Calculated properties

At the r2SCAN0 level, LiBeCl3 (No. 9) shows a computed least direct gap of 8.68 eV, a density of 1.93 g/cm³ and an energy above competing phases of 34 meV/atom. At the DFT-HSE06 level, TlMgCl3 (No. 62) shows a computed least direct gap of 4.16 eV. According to DFT-HSE06, Sr3Ge2O4Se3 (No. 160) has a computed least direct gap of 3.63 eV. As measured, it has a band gap of 2.96 eV (trigonal). At the r2SCAN+rVV10 level, Eu2H3S3Cl (No. 6) shows a computed least direct gap of 0.54 eV. According to r2SCANh, KSc(CO3)2 (No. 174) has a computed least direct gap of 4.87 eV, a density of 2.62 g/cm³ and an energy above competing phases of 64 meV/atom. According to r2SCAN+rVV10, Cs2KCdCl5 (No. 25) has a computed least direct gap of 3.85 eV. At the DFT-HSE06 level, Cs2AgO (No. 12) shows a computed least direct gap of 1.72 eV. According to r2SCAN+rVV10, CsNbMo2S6 (No. 38) has a computed least direct gap of 1.17 eV. At the DFT-HSE06 level, Rb2KScAs2O6 (No. 164) shows a computed least direct gap of 4.62 eV. According to DFT-HSE06, CsAlAsBr7 (P3m1) has a computed least direct gap of 3.32 eV. At the DFT-HSE06 level, K2Te7 (No. 148) shows a computed least direct gap of 0.99 eV. At the DFT-HSE06 level, Ba2ZnWO6 (No. 225) shows a computed least direct gap of 4.64 eV, a computed band gap with spin-orbit coupling of 4.55 eV, a density of 7.68 g/cm³ and an energy above competing phases of -4 meV/atom.